DFT results

Formula & Space group & Case & Theory & Remark & Result \\
\hline
BaLa7Mg5Nb3O24 (210) & P1, triclinic & - & band alignment (HSE06, as a correction to r2SCAN) & - & barrier height for electron injection from InP (HSE06) 2.16 eV; HSE06 VBO for holes coming from InP 1.33 eV; HSE06 limiting barrier height from InP at the most stable surface 1.33 eV \\
Ba2US6 & P42/nmc, tetragonal & - & r2SCAN & the magnetic order is undecided & maximum on-site magnetic moment 1.88 Bohr magnetons; magnetization 0.10 T; FM stabilisation energy against the most favourable competing order 0.0 meV per magnetic atom \\
ordered Cd0.2Zn0.8Te & P3m1, trigonal & - & r2SCAN & - & enthalpy of formation -0.55 eV atom⁻¹ \\
BaGe2O5 & Cmce & interstitial Ag & the study of a defect (r2SCAN, against HSE06's band edges) & - & ΔHf of the defect at EF = E_VBM + Eg/2 in its most favorable growth limit 4.27 eV; formation energy of interstitial Ag at mid-gap, referenced to elemental Ag 4.27 eV \\
Mg11Mn2O13 & P-1, triclinic & - & r2SCAN+U & - & G 120 GPa; E-modulus 290 GPa \\
rhombohedral BiFeO3 & - & - & r2SCAN+U & - & enthalpy of formation -1.53 eV atom⁻¹ \\
Zr5Sn5O14 (011) & P1, triclinic & - & r2SCAN+U+rVV10 & may be polar & surface energy per unit area 0.99 J m⁻² \\
gamma-Li8Ag5 (310) & - & - & r2SCAN & - & surface energy per unit area 0.70 J m⁻² \\